- Si(110) with an overlayer of SiO2, Si vacancy (charge -2; 2.9 Å into the Si from the interface; nearest its centre are Si at 1.3 Å, Si at 2.1 Å and Si at 2.1 Å) in a stack: PBEsol on HSE06 geometries (remark: atoms' shifts narrowly missed their lab check; one small model of the interface) defect-induced initial-state Si 2p CLS of a single atom at 3.5 Å from the centre of the defect -0.62 eV, initial-state Si 2p core-level shift (CLS) in binding energy due to the defect for a single atom at 3.6 Å from its centre (lower in value of 2 inequivalent sites there) -0.68 eV, defect-induced Si 2p XPS binding energy shift in the initial-state approximation for the one atom of the higher-valued of 2 types located 3.6 Å from the center of the defect -0.50 eV, defect-induced initial-state Si 2p CLS of a single atom at 3.7 Å from the centre of the defect -0.52 eV, defect-induced Si 2p core-level binding energy shift (initial-state approximation, mean of 3 atoms at 3.8 Å from the defect centre) -0.67 eV, initial-state ΔBE(Si 2p) due to the defect (avg. of 2 atoms, lower ΔBE of 2 site types 3.9 Å from defect center) -0.66 eV